Y3Si5 deposited on InAs(110) | r²SCAN | interfacial energy: -0.18 J/m^2
ScRu on 3C-SiC(001) | r²SCAN | interfacial energy: 0.84 J/m^2
ZrC deposited on α-Ga2O3(0001) | r²SCAN | interfacial energy: -2.38 J/m^2
Pd2B on diamond(001) | r²SCAN | interfacial energy: 4.20 J/m^2
ZrIr2 deposited on BP(001) | r²SCAN | interfacial energy: 1.46 J/m^2
CuZn deposited on β-Ga2O3(-201) | r²SCAN | interfacial energy: 1.12 J/m^2
PtSi on Si(111), with segregated As | r²SCAN | interfacial energy: 0.75 J/m^2
Rh deposited on InP(001) | r²SCAN | interfacial energy: -0.85 J/m^2
ZrVSi deposited on InAlAs2(110) | r²SCAN | interfacial energy: 0.95 J/m^2
RhIn deposited on H-terminated diamond(111) | r²SCAN | interfacial energy: 0.08 J/m^2
HfGe deposited on 6H-SiC(000-1) | r²SCAN | interfacial energy: 1.91 J/m^2
Sc2Pt deposited on Ge(111) | r²SCAN | interfacial energy: -0.33 J/m^2
Nb6C5 deposited on AlGaSb2(001) | r²SCAN | interfacial energy: 1.33 J/m^2
WP2 deposited on 4H-SiC(000-1) | r²SCAN | interfacial energy: 1.53 J/m^2
ScNi2Ga deposited on 4H-SiC(0001) | r²SCAN | interfacial energy: 1.15 J/m^2
LaGe on CdTe(110) | r²SCAN | interfacial energy: -0.85 J/m^2